First-principles data

Cl on C's site next to vanadium (V, which isn't a vacancy) on Si's site in 4H-SiC (P63mc) (4H polytype, charge +1, spin 3/2, on the quasi-cubic site of C and the quasi-cubic site of Si, about Cs symmetry, nucleus: Si with 4 C at 1.85 to 1.93 Å, 2.7 Å from the atom with the most spin, mean of 2 alike) was studied in DD-PBE0 on HSE06 geometries, where its net spin on the atom (in its Voronoi cell) equals 0.020 electrons. Within DFT (r2SCAN), a Ga atom (bonded to 5 O; 3.91 Å from the defect) at an O vacancy with one H 2.8 Å away (charge -1; as H on metal; the missing O was bonded to 3 Ga; the metals nearest to the vacant site are Ga at 1.5 Å, Ga at 1.7 Å, Ga at 2.2 Å, Ga at 3.2 Å and Ga at 3.3 Å) in a-In-Ga-O (cation ratio In:Ga = 1:5) (remark: not checked against measurements; a learned potential made the glass; metals trap two of the electrons, and in HSE06 such forms are almost never as stable as charge +1; without the cell's charged background, about 0.2 eV higher per unit of positive charge; with the core hole its sign may differ) is found to have an initial-state Ga 1s binding-energy shift (relative to its element's mean in the defect-free film) of -0.28 eV and an initial-state Ga 1s binding-energy shift (relative to the same atom without the defect) of 0.00 eV. Within PBE0-D3(BJ)/SMD//B3LYP-D4, Si-N bond scission by aqueous HF in Si(NH2)3-NH2 (a model cluster for Si3N4) (4 additional explicit water molecules, 1 M etchant, associative mechanism) (remark: this method missed its lab check; the change with temperature is unreliable; ωB97M-V's Si-N barriers are far below those from measured etch rates) is found to have a log10 of the Eyring rate per bond in s⁻¹ (80 °C, 1 mol/L of etchant) of 9.0. [Ge(C6H4O2)2(OH)(H2O)]⁻(aq) (octahedral, singlet, ligand bound by 4 phenolic O; ligand, in any protonation state: catecholate) was studied in ωB97M-V/SMD//B3LYP-D4 with 12 explicit outer waters, where its total intrinsic atomic orbital charge on the outer waters equals -0.17 e. Within r2SCAN+rVV10, the reaction O-H* + Ta(NtBu)(NMe2)3 → O-Ta(NtBu)(NMe2)2* + HNMe2 (first ligand exchange) on hydroxylated α-Al2O3(0001) with 15.3 bridging OH per nm² (lateral cell size 1.37 nm²) (remark: other bonds change too) is found to have a computed gap of the thin slab with its surface states (after the step, with any gaseous product gone) of 4.08 eV. Si–N bond cleavage in Si(CH2SiH3)(OH)2-NHSiH3 (a cluster model of SiCN) by H3PO4 together with H3O⁺ in aqueous solution (associative mechanism, 3 additional explicit waters, preformed etchant complex at 1 mol/L) was studied in ωB97M-V/SMD//B3LYP-D4 (remark: this method missed its lab check; in ωB97M-V/SMD it lies below a neighboring minimum, so is no barrier from that side), where its Gibbs energy of the second transition state relative to the separated reactants (Si-N breaks, 25 °C) equals 8.0 kJ/mol. Within r2SCAN+rVV10, polar orthorhombic (Pca21) Hf0.75Zr0.25O2 with La on 6.25% of the cation sites and compensating vacancies on 1.56% of the O sites (stress-free, one quasi-random Hf23Zr7La2O63 cell, uniform polarization reversal through the tetragonal structure) (remark: not checked against measurements; the tetragonal structure is distorted) is found to have a switching barrier of 57.8 meV per formula unit, an energy of the reversed state relative to the start, with the dopants left in place of 46.3 meV per formula unit and a spontaneous polarization (half the charge switched along c) of 47.5 μC/cm². a 5-layer stack of InSe in AbbA BccB CaaC BccB AbbA stacking (stacking listed bottom to top, anions in uppercase) was studied in r2SCAN+rVV10 (remark: not checked against measurements), where its conduction band minimum relative to the vacuum above (at Γ) equals -4.581 eV, its share of the conduction band minimum on layer 1 from the bottom equals 13 %, its share of the conduction band minimum on layer 2 from the bottom equals 23 %, its share of the conduction band minimum on layer 3 from the bottom equals 28 %, its share of the conduction band minimum on layer 4 from the bottom equals 23 % and its share of the conduction band minimum on layer 5 from the bottom equals 13 %.